Computed values

Calculations on a Si atom (bonded to 3 O at 1.62 to 1.63 Å and 1 Si at 2.31 Å; 1.5 Å from the defect's centre; 1.0 Å into the amorphous SiO2 from the interface) at an O vacancy (charge 0; 1.7 Å into the amorphous SiO2 from the interface) in a stack of amorphous Al2O3 on amorphous SiO2 with PBEsol ΔSCF on HSE06 geometries (remark: atoms' shifts narrowly missed their lab check; one small model of the interface; the frozen core made Si's shifts 12% too large in test molecules) yield a Si 2p core-electron binding energy shift (ΔCEBE), zeroed at the interior average of the amorphous SiO2 film without the defect of -1.14 eV, an initial-state contribution to the Si 2p core-level shift relative to the mean line position inside defect-free amorphous SiO2 of -0.61 eV and a ΔBE(Si 2p), final-state component, w.r.t. avg. BE inside defect-free a-SiO2 of -0.53 eV. Calculations on ruthenium hopping between interstitial positions in rutile GeO2 [#136] (path: the lowest for long-range travel along one line, charge +2) with r2SCAN (remark: a rival form or path lies close; not checked against measurements) yield an energy barrier to migration with the cell volume changed hydrostatically by -1.5% of 2.729 eV, an energy barrier to migration with the cell volume changed hydrostatically by +1.5% of 2.511 eV, an Em at -2% biaxial (001) in-plane strain of 2.669 eV, an Em at +2% biaxial (001) in-plane strain of 2.682 eV, a lowest migration barrier over all orientations with uniaxial stress along [100] giving -1% strain of 2.732 eV and a lowest migration barrier over all orientations with uniaxial stress along [100] giving +1% strain of 2.735 eV. With harmonic transition-state theory on optB88-vdW//rev-vdW-DF2, we obtain for the reaction Ni(acac)* → Ni(CH3C(O)CHC(CH2)O)* + H* on Ni/Si-terminated NiSi(010) (axes b < a < c) (acac: acetylacetonate) (remark: the same calculation in rev-vdW-DF2 missed its lab check on barriers) a base-10 logarithm of the forward reaction rate constant in s⁻¹ at 200 °C of 5.8, a base-10 logarithm of the forward reaction rate constant in s⁻¹ at 300 °C of 7.2, a base-10 logarithm of the forward reaction rate constant in s⁻¹ at 400 °C of 8.2 and a log10(k_rev/s⁻¹) at 300 °C, per site at unit coverages of 2.2. Calculations on gaseous BCl2(NH3) (name: amminedichloroboron) with ωB97X-D3(BJ) yield a B Hirshfeld charge of -0.05 e, a Hirshfeld charge on each Cl atom of -0.18 e, a Hirshfeld fragment charge of the coordinated ammonia molecule of 0.41 e, a Hirshfeld spin density on B of 0.67, a per-atom Cl Hirshfeld spin population of 0.11 and a spin population on the ammine ligand from Hirshfeld analysis of 0.11. Calculations on the aqueous cleavage of the Si-Si bond of SiH-Si at a corner of a ten-atom cage cut from silicon and capped with H, as on a (111) face (a cluster model of silicon) by HF (3 further explicit waters, etchant at 1 mol/L, associative path) with ωB97M-V/C-PCM//B3LYP-D4 (remark: this method missed its lab check) yield an effective activation Gibbs energy at 25 °C (maximum rise above the lowest preceding minimum, reactants included) of 138.3 kJ/mol and a log10(k_Eyring/s⁻¹) per bond at 25 °C with 1 mol/L etchant of -11.4. Calculations on gaseous [NbF5]2 with PBE0-D3(BJ) yield a dipole moment of 0.00 D, an energy of the highest occupied molecular orbital of -12.44 eV, a theoretical ΔE_HOMO-LUMO of 8.43 eV, a zero-point vibrational energy of 63.4 kJ/mol, a standard absolute molar entropy, 298 K of 516 J/(mol K) and a harmonic wavenumber of the strongest infrared band of 741 cm-1. With r2SCAN+rVV10//rev-vdW-DF2, we obtain for (CH3)3CNH2 adspecies on the Si termination of tetragonal MoSi2(112) (remark: the same calculation in rev-vdW-DF2 missed its lab check) a ΔE_ads (negative for stable adsorption) of -1.51 eV and an E_form (ref. CH4(g), NH3(g), H2(g)) of 1.42 eV. Calculations on the recoil ejection of S from the surface of single layer of WS2 (momentum imparted along the outward normal to the topmost atom, S, held to the surface by 3 S-W bonds, 1.39 nm² surface cell at 0 K) with r2SCAN (remark: on a coarse k-mesh that may miss the band edges) yield a theoretical slab band gap before the recoil of 2.55 eV.